According to r2SCAN, In4NSb3 (#160) has a formation enthalpy of 0.1 eV atom⁻¹.
According to PBEsol+SOC, Ga2Se2Te (#109) (-4.5% biaxial strain in the (110) plane) has a softest optical mode frequency at q = 0 (negative if unstable) of 38.85 cm^-1.